Computed values

Ga2HgSiSb4(101) surface (space group I-42m) / r2SCAN meta-GGA / surface energy 0.57 J/m²